Relaxed structures from a DFT study of an O vacancy near the interface of SiO2 on relaxed Si0.25Ge0.75(001)

They can include metastable forms and reference structures, such as a clean host or a free molecule. Learned potentials proposed many of the starting structures, and made any amorphous part.

A periodic cell (Ge140H8O143Si132, charge +1, net moment 1 μB), relaxed in HSE06:
423
Lattice="11.2212 11.2212 0 -11.2212 11.2212 0 0.0683 0.5976 30.4881" pbc="T T T"
O -0.719 5.6 0.11
O -0.634 16.695 0.082
O -0.089 11.502 0.317
O 5.398 9.31 0.439
O 3.584 11.113 0.442
Ge 1.668 18.645 0.41
Ge 1.681 7.365 0.471
O -5.868 9.293 0.475
O -7.662 11.11 0.464
Ge -4.546 12.38 0.487
Ge 6.65 12.446 0.463
Si 10.171 10.614 0.635
Si -4.521 6.382 0.74
Si 4.787 16.073 0.722
Si -4.556 17.601 0.729
Si 4.786 4.837 0.786
Si -1.11 10.31 0.79
Si 0.952 12.678 0.79
Si -1.627 15.678 0.867
Si 1.159 1.697 0.984
Si -1.602 4.532 0.951
Si -5.333 8.37 1.722
Si 5.909 8.392 1.699
Si 2.756 11.592 1.805
Ge 0.153 20.012 1.826
Ge 2.925 5.843 1.93
Ge 8.403 11.527 1.946
Si -8.398 11.568 1.882
Ge -5.516 14.159 1.926
Ge 5.652 14.182 1.928
Ge 2.881 17.054 1.854
Ge 0.133 8.618 1.955
Ge -2.86 11.374 1.985
Ge -0.195 14.232 2.084
Ge -0.153 3.139 2.212
Ge -2.888 17.006 2.291
Ge -2.916 5.784 2.376
Ge 7.131 9.863 3.245
Ge -6.933 7.269 3.268
Ge 4.323 7.316 3.296
Ge -4.15 9.816 3.313
Ge -9.632 10.041 3.333
Ge 1.6 10.017 3.307
Ge 4.157 12.841 3.31
Ge 1.439 15.619 3.293
Ge -1.34 18.583 3.322
Ge 1.505 4.466 3.419
Ge -1.341 7.294 3.441
Ge -7.003 12.857 3.355
Ge -1.494 1.628 3.541
Ge -1.523 12.796 3.496
Ge -4.176 15.439 3.573
Ge 7.003 15.417 3.594
Ge 5.627 11.335 4.635
Si -8.294 8.623 4.75
Ge -5.599 11.311 4.692
Ge 0.045 11.355 4.728
Si 2.818 14.242 4.744
Ge 0.038 17.055 4.705
Ge 0.056 0.161 4.76
Si 2.859 3.018 4.794
Ge 0.037 5.823 4.825
Ge 5.591 5.771 4.775
Si -2.735 8.624 4.84
Si 2.933 8.648 4.762
Si 8.506 8.647 4.79
Ge 5.561 16.984 4.786
Si -2.784 2.967 5.005
Si -2.769 14.166 4.971
Ge -4.157 7.173 6.144
Si -6.978 9.987 6.147
Si 4.271 10.004 6.13
Ge 1.438 12.822 6.117
Ge -4.133 18.413 6.119
Ge 1.474 18.45 6.11
Ge 1.456 1.61 6.155
Si -1.353 4.398 6.218
Si 4.209 4.391 6.179
Ge 1.495 7.256 6.151
Si -1.35 9.995 6.169
Si 9.872 9.994 6.163
Ge -4.209 12.726 6.193
Ge 7.002 12.717 6.187
Si -1.347 15.633 6.152
Si 4.169 15.596 6.159
Ge -5.584 8.604 7.54
Ge 5.653 8.613 7.524
Ge 2.869 11.395 7.529
Ge 0.035 14.23 7.541
Ge 5.587 14.198 7.545
Ge 0.036 2.996 7.582
Ge -2.761 5.776 7.59
Ge 2.841 5.785 7.572
Ge 0.034 8.619 7.575
Ge -8.358 11.381 7.555
Ge -2.74 11.357 7.58
Ge 8.475 11.353 7.577
Ge -5.615 14.198 7.558
Ge -2.744 16.998 7.556
Ge 2.822 17 7.559
Ge 0.036 19.825 7.557
Ge -1.376 1.584 8.995
Ge 1.455 4.371 9.008
Ge -6.997 7.205 8.97
Ge -1.384 7.211 9.01
Ge 4.243 7.216 8.969
Ge -9.757 9.976 9.001
Ge -4.156 9.961 8.992
Ge 1.475 9.992 8.995
Ge 7.069 9.957 8.995
Ge -7.006 12.815 9.014
Ge -1.37 12.823 8.979
Ge 4.208 12.816 9.009
Ge -4.15 15.57 8.978
Ge 1.443 15.586 8.998
Ge 7.052 15.559 8.986
Ge -1.383 18.425 8.999
Ge 0.005 5.749 10.402
Si -2.786 8.597 10.401
Si 2.867 8.595 10.39
Ge -5.57 11.386 10.4
Ge 0.039 11.398 10.404
Ge 5.648 11.387 10.395
Si -8.371 14.222 10.409
Si -2.742 14.199 10.384
Si 2.844 14.223 10.405
Si 8.471 14.194 10.388
Ge -5.597 16.988 10.371
Ge 0.002 16.967 10.399
Ge 5.611 16.984 10.375
Si -2.782 19.81 10.398
Si 2.86 19.806 10.397
Ge 0.033 22.603 10.413
Si -6.973 9.966 11.746
Si -1.403 9.977 11.728
Si 4.248 9.97 11.748
Si -1.406 21.185 11.734
Si -1.393 4.335 11.771
Ge -4.192 7.188 11.773
Ge 1.463 7.162 11.756
Ge -9.758 12.836 11.803
Ge -4.129 12.825 11.79
Ge 1.463 12.84 11.807
Ge 7.085 12.821 11.791
Si -6.996 15.599 11.76
Si -1.393 15.556 11.776
Si 4.213 15.598 11.763
Ge -4.188 18.407 11.777
Ge 1.455 18.377 11.761
Ge -2.792 5.726 13.142
Ge -0.035 8.553 13.08
Ge -8.307 11.382 13.145
Ge -2.794 16.942 13.147
Ge -0.039 19.767 13.09
Ge 0.018 3.014 13.221
Ge 2.837 5.718 13.206
Ge -5.636 8.58 13.194
Ge 5.584 8.579 13.193
Ge -2.726 11.366 13.185
Ge 2.913 11.384 13.151
Ge 8.492 11.361 13.18
Ge 0.018 14.236 13.229
Ge -5.56 14.282 13.16
Ge 5.653 14.281 13.157
Ge 2.827 16.936 13.213
Ge 1.4 9.952 14.42
Ge 1.4 21.178 14.416
Ge -1.38 7.095 14.546
Ge 4.136 7.196 14.644
Ge -4.125 9.918 14.581
Ge 7.092 9.918 14.575
Ge -6.876 12.823 14.568
Ge -1.377 12.818 14.646
Ge 4.339 12.829 14.575
Ge 9.843 12.817 14.633
Ge -1.386 18.309 14.553
Ge 4.13 18.421 14.638
Ge 1.454 4.345 14.724
Ge 1.447 15.564 14.737
Ge -4.216 15.678 14.687
Ge 7.002 15.682 14.673
Si -2.71 8.517 15.939
Si 2.652 8.594 15.937
Ge 0.094 11.334 15.948
Si -2.72 19.739 15.933
Si 2.653 19.823 15.932
Ge 0.094 22.565 15.943
Ge -5.461 11.367 15.993
Ge 5.76 11.369 15.987
Si -8.324 14.089 16.028
Si 2.889 14.09 16.044
Si -2.794 14.236 16.001
Si 8.423 14.236 15.98
Ge 0.014 5.817 16.131
Ge 5.57 5.92 16.146
Ge 0.004 17.034 16.143
Ge 5.566 17.142 16.131
Ge -7.449 10.38 17.032
Ge 3.778 10.373 17.024
Si -0.908 9.505 17.113
Si -9.171 12.091 17.116
Si 2.051 12.076 17.117
Si -0.915 20.731 17.092
Si 0.822 7.822 17.284
Si 7.21 12.776 17.339
Si 0.814 19.053 17.261
Si -4.163 7.371 17.43
Si 7.06 7.382 17.444
Si -4.012 12.773 17.351
Si -6.952 15.507 17.372
Si 4.274 15.514 17.371
Ge -1.311 4.191 17.472
Ge -1.319 15.42 17.506
H -0.293 3.143 17.945
H -0.296 14.377 17.981
O -2.82 12.124 18.305
O 8.413 12.132 18.283
O -3.482 6.242 18.372
O -3.46 17.501 18.399
O 3.285 5.059 18.475
O -4.725 8.521 18.474
O 6.483 8.534 18.476
H -7.247 10.026 18.503
H 3.981 10.021 18.495
Si -5.683 13.886 18.549
Si 5.536 13.883 18.538
O 3.327 16.308 18.494
O -1.336 9.949 18.642
O -1.35 21.158 18.623
O 1.862 12.011 18.775
O -9.368 12.057 18.772
O 1.004 7.678 18.936
O 0.989 18.933 18.912
O -6.86 12.816 18.964
O 4.358 12.814 18.954
Si -2.345 5.468 19.212
Si -2.346 16.707 19.254
Si -2.223 11.077 19.383
Si 8.999 11.078 19.36
O 0.879 5.179 19.619
O 0.923 16.445 19.635
Si 2.382 4.622 19.745
Si -8.288 12.801 19.721
Si 2.924 12.807 19.702
Si 2.407 15.842 19.743
O -1.29 6.572 19.773
O 2.275 14.264 19.793
O -1.271 17.788 19.824
O 2.32 3.044 19.897
O -5.045 14.403 19.944
O 6.162 14.405 19.935
Si 0.308 6.652 19.981
Si -4.562 9.133 19.965
Si 6.64 9.167 19.96
O -3.515 10.356 20.044
O 7.698 10.38 20.028
Si 0.332 17.909 19.979
O 9.974 11.816 20.445
O -3.07 4.778 20.493
O -6.005 9.66 20.511
O 5.197 9.71 20.489
O -1.267 11.826 20.475
O -3.101 16.035 20.531
O -4.064 7.986 21.012
O 7.126 8.034 21.028
Si -4.553 15.493 21.006
Si 6.703 15.477 20.991
O 2.965 5.186 21.125
O -5.66 16.668 21.058
O 5.619 16.673 21.078
O -8.035 12.179 21.172
O 3.173 12.255 21.183
O 3.024 16.295 21.154
O 3.974 7.55 21.32
O 3.935 18.712 21.253
O 0.632 7.027 21.513
O 0.704 18.326 21.488
Si 4.202 6.004 21.713
Si -6.808 8.957 21.738
Si 4.413 9.041 21.749
Si 4.23 17.189 21.702
Si 10.563 11.417 21.908
Si -0.672 11.463 21.947
O -1.138 21.108 22.095
O -8.08 9.814 22.224
O -1.096 9.924 22.159
O 3.115 9.877 22.199
O -10.275 11.428 22.176
O 0.935 11.521 22.203
Si -8.666 11.324 22.374
Si 2.543 11.39 22.38
O -4.444 14.743 22.421
O 6.846 14.706 22.388
Si -4.27 7.981 22.621
Si 6.911 8.041 22.635
O -5.705 8.699 22.923
O 5.535 8.87 22.933
O -1.397 12.411 23.031
O 9.874 12.378 23.003
Si 0.481 6.843 23.105
Si 0.516 18.066 23.065
O -4.187 6.476 23.195
O -4.399 17.756 23.2
O 4.155 5.808 23.316
O 4.234 17.06 23.313
O 8.148 8.704 23.389
O -3.116 8.793 23.357
O -0.189 16.648 23.38
Si -1.532 20.326 23.437
Si -1.562 9.13 23.471
O -0.104 5.408 23.554
O -0.588 7.887 23.675
O -0.494 19.145 23.684
O 1.901 7.053 23.834
O -8.15 11.872 23.809
O 3.087 11.905 23.815
O 1.925 18.185 23.834
Si -4.72 14.301 23.942
Si 6.569 14.264 23.907
O -6.112 13.515 24.129
O 5.167 13.497 24.077
O -1.435 3.4 24.268
Si -1.968 13.148 24.346
Si 9.285 13.113 24.306
O 7.676 13.163 24.323
O -1.412 14.64 24.336
O -3.577 13.241 24.359
Si 3.169 6.312 24.495
Si 3.224 17.507 24.496
Si -1.121 16.178 24.613
Si -1.061 4.873 24.734
Si -3.968 5.903 24.696
Si -4.079 17.164 24.675
O -1.421 21.286 24.692
O -1.473 10.025 24.772
O 6.628 15.627 24.801
O -4.704 15.67 24.832
O -2.476 17.044 24.779
Si -7.217 12.628 24.899
Si 4.084 12.611 24.879
O -2.377 5.787 24.965
O 2.822 16.2 25.338
O 2.732 5.026 25.36
O 3.931 7.383 25.426
O 3.957 18.574 25.46
O -4.655 6.973 25.716
O -1.502 12.402 25.708
O 9.774 12.408 25.689
O -8.175 13.633 25.73
O 6.528 6.994 25.759
O 3.204 13.633 25.761
Si 10.257 10.893 25.944
O 4.791 11.567 25.918
Si -0.995 10.898 25.992
O -6.517 11.605 25.966
O -0.32 16.326 25.998
O -0.267 4.77 26.141
O 0.621 10.846 26.105
O 0.651 22.076 26.114
Si -5.992 7.582 26.432
Si 5.165 7.58 26.449
Si 3.221 15.091 26.428
Si 2.962 3.857 26.456
O -5.958 9.16 26.834
O 5.196 9.143 26.89
O 4.652 15.424 27.096
Si -6.696 10.563 27.203
Si 4.519 10.594 27.199
O -1.606 10.243 27.343
O 9.606 10.191 27.253
O -6.872 15.341 27.27
O -8.298 10.337 27.364
O 2.913 10.496 27.351
Si -9.767 10.917 27.509
Si 1.428 11.072 27.491
O 2.168 15.101 27.63
Si -0.58 16.308 27.577
Si -0.479 4.81 27.726
O 4.922 6.673 27.766
O 1.296 12.634 27.829
O 5.062 17.944 27.795
O -2.109 16.749 27.92
O -1.956 5.391 28.041
O -9.847 12.457 28.036
O -0.298 14.822 28.188
Si 5.243 16.394 28.234
O 0.443 17.412 28.196
Si -6.126 16.365 28.268
O -0.317 3.292 28.366
O 0.618 5.814 28.379
Si 1.158 14.125 28.4
O -4.561 15.932 28.354
O 6.792 15.948 28.397
Si -0.85 9.664 28.646
O 0.678 10.219 28.645
O 5.053 11.179 28.636
Si -0.956 20.934 28.639
O 0.639 21.268 28.603
O -0.727 8.054 28.703
O -6.206 11.14 28.656
Si 0.696 2.257 29.041
Si -3.263 16.609 29.043
O -1.048 19.387 29.035
Si -3.148 5.364 29.131
Si 0.22 6.967 29.472
Si 0.096 18.3 29.504
O 4.43 5.044 29.732
H -3.817 13.516 29.71
H 7.36 13.588 29.679
O 4.501 16.228 29.659
O -3.776 18.02 29.705
O -3.645 6.795 29.76
O 9.56 10.633 29.767
O -1.655 10.217 29.928
O 1.743 2.973 30.043
O 1.549 14.074 29.959
O -2.63 15.689 30.24
Si -6.136 11.327 30.289
Si 5.102 11.345 30.27
H 2.765 20.181 30.269
O 0.064 1.325 30.436
O -2.572 4.437 30.355
H 2.756 8.963 30.389

A periodic cell (Ge140H8O143Si132), relaxed in HSE06:
423
Lattice="11.2212 11.2212 0 -11.2212 11.2212 0 0.0683 0.5976 30.4881" pbc="T T T"
O -0.596 5.562 0.057
O -0.641 16.751 0.092
O -0.033 0.371 0.268
O -5.794 9.282 0.429
O -7.604 11.088 0.443
O 3.604 11.127 0.44
O -0.078 11.532 0.355
Ge 1.702 7.435 0.498
O 5.393 9.301 0.471
Ge -4.531 12.393 0.487
Ge 6.698 12.402 0.484
Ge 1.677 18.634 0.454
Si 1.054 1.541 0.64
Si -4.486 6.377 0.718
Si 4.84 16.048 0.718
Si 4.804 4.844 0.818
Si -1.125 10.365 0.826
Si 10.143 10.436 0.783
Si 0.976 12.704 0.795
Si -4.532 17.608 0.759
Si -1.529 4.504 0.863
Si -1.593 15.706 0.886
Si -5.303 8.366 1.7
Si 5.909 8.388 1.732
Si -8.444 11.633 1.766
Si 2.778 11.609 1.803
Ge 2.925 17.036 1.845
Ge 2.918 5.85 1.926
Ge -5.518 14.153 1.949
Ge 5.697 14.158 1.926
Ge 0.131 19.9 1.923
Ge -0.084 3.046 2.026
Ge 0.119 8.648 1.965
Ge -2.866 11.413 2.024
Ge 8.39 11.441 2.004
Ge -0.16 14.258 2.097
Ge -2.855 5.749 2.304
Ge -2.877 16.991 2.326
Ge 1.475 4.411 3.335
Ge -6.913 7.278 3.254
Ge 4.317 7.307 3.306
Ge -4.15 9.819 3.313
Ge 7.101 9.845 3.304
Ge 1.603 10.038 3.308
Ge -9.615 10.061 3.281
Ge -7.043 12.836 3.316
Ge 4.184 12.842 3.317
Ge 1.473 15.63 3.312
Ge -1.341 7.282 3.423
Ge -1.331 18.529 3.399
Ge -1.455 1.637 3.464
Ge -1.504 12.828 3.51
Ge -4.174 15.426 3.59
Ge 7.05 15.422 3.567
Ge 0.06 0.158 4.719
Si -8.289 8.646 4.72
Ge -5.62 11.312 4.671
Ge 5.617 11.324 4.667
Ge 0.054 11.37 4.735
Si 2.847 3.016 4.758
Ge -5.628 5.764 4.758
Ge 0.046 5.79 4.777
Ge 5.591 5.766 4.783
Si -2.73 8.618 4.827
Si 2.928 8.649 4.762
Si 8.503 8.628 4.822
Si 2.842 14.24 4.75
Ge 0.052 17.024 4.753
Si -2.739 2.954 4.962
Si -2.762 14.171 4.994
Ge 1.452 1.603 6.128
Ge -4.148 7.172 6.139
Ge 1.49 7.233 6.122
Si -6.975 9.983 6.141
Si 4.258 9.999 6.149
Ge 1.451 12.827 6.127
Si 4.199 15.604 6.148
Ge -4.137 18.402 6.139
Ge 1.494 18.463 6.103
Si -1.343 4.392 6.2
Si 4.195 4.379 6.162
Si -1.346 9.991 6.159
Si 9.883 10.003 6.151
Ge -4.215 12.714 6.18
Ge 7.03 12.723 6.165
Si -1.337 15.62 6.189
Ge -5.579 8.603 7.533
Ge 5.649 8.608 7.534
Ge -8.359 11.384 7.541
Ge 2.866 11.394 7.543
Ge -5.62 14.193 7.546
Ge 5.613 14.198 7.531
Ge 2.843 17.008 7.546
Ge 0.045 19.832 7.548
Ge 0.045 2.991 7.567
Ge -2.75 5.77 7.577
Ge 2.839 5.78 7.561
Ge 0.038 8.604 7.558
Ge -2.743 11.351 7.572
Ge 8.486 11.356 7.569
Ge 0.046 14.22 7.563
Ge -2.742 16.995 7.573
Ge -1.369 1.587 8.989
Ge 1.454 4.367 9.002
Ge -6.989 7.209 8.97
Ge -1.382 7.207 9.004
Ge 4.237 7.209 8.967
Ge -9.753 9.981 8.996
Ge -4.154 9.956 8.991
Ge 1.47 9.982 8.992
Ge 7.074 9.963 8.988
Ge -7.008 12.813 9.006
Ge -1.372 12.811 8.981
Ge 4.223 12.822 9
Ge -4.155 15.561 8.976
Ge 1.46 15.595 8.992
Ge 7.063 15.56 8.982
Ge -1.375 18.434 8.996
Si -2.742 2.974 10.387
Ge 0.005 5.747 10.4
Si -8.357 8.591 10.395
Si -2.783 8.592 10.399
Si 2.866 8.591 10.389
Ge -5.571 11.385 10.396
Ge 0.035 11.388 10.402
Ge 5.655 11.39 10.392
Si -8.37 14.221 10.406
Si -2.743 14.197 10.383
Si 2.856 14.229 10.399
Ge -5.599 16.983 10.368
Ge 0.01 16.973 10.393
Ge 5.619 16.985 10.372
Si -2.777 19.817 10.394
Ge 0.037 22.606 10.411
Si -1.405 9.973 11.73
Si 4.25 9.972 11.74
Si -1.405 21.192 11.736
Si -1.391 4.336 11.777
Ge -4.19 7.185 11.775
Ge 1.461 7.161 11.755
Si -6.975 9.972 11.75
Ge -9.756 12.838 11.805
Ge -4.132 12.824 11.787
Ge 1.465 12.843 11.791
Ge 7.091 12.825 11.791
Si -6.998 15.599 11.761
Si -1.39 15.561 11.766
Si 4.221 15.602 11.765
Ge -4.186 18.408 11.766
Ge 1.459 18.383 11.76
Ge -0.034 8.553 13.082
Ge 2.914 11.39 13.136
Ge -2.792 16.948 13.141
Ge -0.038 19.771 13.089
Ge 0.022 3.015 13.229
Ge -2.795 5.723 13.15
Ge 2.833 5.719 13.206
Ge -5.637 8.581 13.193
Ge 5.587 8.579 13.185
Ge -8.309 11.388 13.155
Ge -2.728 11.368 13.181
Ge 8.493 11.367 13.186
Ge 0.02 14.239 13.217
Ge -5.562 14.28 13.158
Ge 5.661 14.285 13.16
Ge 2.832 16.943 13.212
Ge 1.402 9.965 14.409
Ge 1.393 21.182 14.423
Ge -1.381 7.097 14.547
Ge 4.134 7.202 14.636
Ge -4.129 9.922 14.575
Ge 7.091 9.917 14.575
Ge -6.878 12.834 14.581
Ge -1.377 12.826 14.635
Ge 4.339 12.831 14.565
Ge 9.843 12.822 14.645
Ge -1.389 18.316 14.553
Ge 4.13 18.425 14.646
Ge 1.456 4.349 14.733
Ge 1.445 15.57 14.729
Ge -4.217 15.681 14.676
Ge 7.001 15.68 14.693
Si -2.712 8.525 15.931
Si 2.655 8.61 15.924
Ge 0.098 11.35 15.939
Si -2.722 19.742 15.941
Si 2.646 19.826 15.937
Ge -5.461 11.367 15.995
Ge 5.75 11.367 15.979
Si 2.892 14.098 16.032
Si -2.796 14.241 15.991
Si 8.425 14.234 16.005
Ge 0.087 22.564 15.956
Ge 0.011 5.821 16.134
Ge 5.563 5.918 16.134
Si -8.323 14.102 16.053
Ge 0 17.036 16.141
Ge 5.561 17.149 16.149
Ge -7.454 10.384 17.033
Ge 3.769 10.387 17.031
Si -0.91 9.52 17.097
Si -9.176 12.095 17.119
Si 2.049 12.098 17.117
Si -0.927 20.737 17.119
Si 0.821 7.841 17.255
Si -4.008 12.777 17.345
Si 7.19 12.765 17.339
Si 0.806 19.054 17.267
Si -4.158 7.389 17.432
Si 7.051 7.367 17.43
Si -6.942 15.522 17.401
Si 4.257 15.518 17.383
Ge -1.313 4.208 17.496
Ge -1.323 15.418 17.504
H -0.293 3.167 17.978
H -0.298 14.375 17.975
O -2.798 12.147 18.293
O 8.352 12.103 18.321
O -3.464 6.283 18.389
O -3.478 17.474 18.378
O 3.327 5.093 18.52
O 6.464 8.501 18.475
O -4.726 8.55 18.46
H -7.255 10.033 18.504
H 3.975 10.037 18.502
Si 5.532 13.89 18.534
O 3.272 16.273 18.501
O -1.333 9.96 18.63
Si -5.675 13.88 18.559
O -1.37 21.163 18.651
O -9.374 12.054 18.776
O 1.848 12.06 18.773
O 1.012 7.725 18.906
O 0.988 18.915 18.915
O -6.868 12.826 18.967
O 4.348 12.845 18.986
Si -2.332 5.507 19.235
Si -2.362 16.702 19.248
Si -2.209 11.095 19.371
Si 8.95 11.056 19.399
O 0.902 5.237 19.622
Si -8.302 12.822 19.715
Si 2.915 12.81 19.733
O 0.882 16.433 19.671
Si 2.391 4.647 19.765
O -1.269 6.607 19.794
Si 2.373 15.844 19.777
O -1.297 17.801 19.805
O 2.296 3.065 19.85
Si -4.565 9.173 19.948
O 2.277 14.265 19.917
O 6.237 14.395 19.899
Si 0.332 6.713 19.971
Si 6.608 9.098 19.974
O -3.514 10.391 20.026
O -5.007 14.352 19.957
Si 0.304 17.914 19.986
O 7.66 10.321 20.058
O -3.067 4.827 20.517
O 5.145 9.588 20.5
O -6.009 9.706 20.482
O -1.247 11.83 20.468
O 9.904 11.819 20.487
O -3.119 16.048 20.531
O -4.07 8.033 21.002
O 7.096 7.951 21.029
Si -4.532 15.435 21.036
Si 6.709 15.479 20.975
O 5.579 16.633 21.028
O 2.934 5.157 21.18
O -8.059 12.227 21.178
O 3.174 12.174 21.177
O 2.983 16.378 21.159
O -5.704 16.536 21.167
O 4 18.744 21.276
O 0.694 7.152 21.48
O 0.648 18.379 21.488
O 4.017 7.45 21.57
Si -6.793 9.011 21.728
Si 4.236 17.206 21.701
Si 4.434 8.981 21.836
Si 4.184 5.876 21.871
Si -0.668 11.461 21.946
Si 10.533 11.467 21.949
O -8.094 9.838 22.183
O -1.165 9.946 22.167
O -10.295 11.434 22.154
O 0.94 11.452 22.206
O -1.208 21.185 22.194
O 3.128 9.819 22.259
Si -8.688 11.342 22.361
Si 2.548 11.333 22.394
O -4.326 14.671 22.431
O 6.837 14.703 22.372
Si -4.288 8.016 22.608
Si 6.916 7.973 22.641
O -5.676 8.824 22.913
O 5.621 8.919 22.966
O -1.344 12.449 23.023
O 9.929 12.486 23.043
O -4.35 6.496 23.134
Si 0.476 6.862 23.051
Si 0.506 18.127 23.073
O -4.522 17.708 23.229
O -0.308 5.468 23.279
O 4.239 17.044 23.308
O -3.073 8.68 23.387
O -0.271 16.745 23.37
O -2.992 19.712 23.361
O 4.064 5.553 23.456
Si -1.55 9.135 23.495
Si -1.542 20.338 23.51
O -0.472 7.979 23.705
O -8.168 11.865 23.801
O 3.086 11.879 23.819
O 1.936 18.146 23.795
O -0.371 19.283 23.757
O 1.855 6.848 23.874
Si -4.669 14.232 23.941
Si 6.563 14.266 23.895
O -6.041 13.4 24.045
O 5.225 13.387 24.053
O -1.378 14.671 24.33
O -3.512 13.211 24.41
Si -1.902 13.167 24.354
Si 9.364 13.186 24.383
O 7.76 13.296 24.357
O -1.254 3.436 24.479
Si 3.22 17.482 24.486
Si -1.104 5.014 24.61
Si -4.098 5.911 24.625
Si 3.098 6.152 24.622
Si -1.149 16.219 24.618
Si -4.138 17.112 24.691
O -2.509 5.774 24.797
O 9.574 10.049 24.788
O -1.529 10.059 24.782
O -4.72 15.6 24.832
O 6.487 15.645 24.759
O -2.533 17.031 24.783
Si -7.176 12.593 24.86
Si 4.109 12.562 24.876
O 2.834 16.172 25.329
O 3.892 7.301 25.436
O 3.913 18.57 25.453
O 2.648 4.99 25.649
O -4.714 6.981 25.681
O -1.392 12.436 25.705
O 9.793 12.402 25.73
O 3.257 13.62 25.738
O -8.063 13.655 25.672
O 6.481 6.928 25.788
O -0.243 5.369 25.922
O 4.778 11.511 25.929
O -6.502 11.569 25.935
Si -0.984 10.904 25.999
Si 10.185 10.864 25.999
O -0.332 16.388 25.991
O 0.628 10.774 26.116
O 0.577 21.928 26.084
Si -6.038 7.579 26.427
Si 3.255 15.07 26.42
Si 5.118 7.521 26.467
Si 3.008 3.732 26.622
O -6 9.146 26.837
O 5.156 9.087 26.893
O 4.682 15.404 27.089
Si 4.509 10.546 27.219
Si -6.73 10.558 27.192
O -8.332 10.363 27.339
O -6.79 15.264 27.339
O -1.629 10.3 27.355
O 9.549 10.258 27.355
O 2.903 10.452 27.389
Si -0.405 5.163 27.505
Si -9.807 10.977 27.451
Si 1.424 11.044 27.502
O 2.196 15.069 27.614
Si -0.552 16.305 27.578
O -9.857 12.555 27.725
O 4.891 6.628 27.796
O 1.312 12.617 27.793
O 5.034 17.93 27.783
O -0.052 3.627 27.902
O -1.911 5.574 27.944
O -2.067 16.766 27.946
O -0.287 14.792 28.127
Si 1.39 2.894 28.153
O 0.678 6.133 28.238
Si 5.288 16.386 28.21
O 0.517 17.335 28.236
O 6.859 16.002 28.299
Si -6.086 16.334 28.312
Si 1.168 14.105 28.372
O -4.512 15.951 28.384
O -6.199 11.142 28.628
O 5.062 11.134 28.645
O 0.626 21.427 28.639
Si -0.905 9.754 28.692
O 0.644 10.252 28.678
Si -0.936 20.968 28.695
O -0.83 8.155 28.84
O -0.92 19.378 28.912
Si -3.09 5.438 29.04
Si -3.217 16.631 29.073
Si 0.239 7.097 29.477
Si 0.156 18.295 29.492
O -3.637 6.828 29.721
H -3.77 13.543 29.734
H 7.431 13.565 29.72
O 4.588 16.186 29.65
O -3.737 18.036 29.74
O 1.669 2.878 29.763
O 4.463 5.01 29.77
O -1.713 10.365 29.941
O 9.51 10.433 29.925
O 1.544 14.069 29.934
O -2.502 4.479 30.227
Si -6.094 11.318 30.261
Si 5.122 11.333 30.279
O -2.588 15.699 30.262
H 2.752 20.229 30.367
H 2.777 9.054 30.46
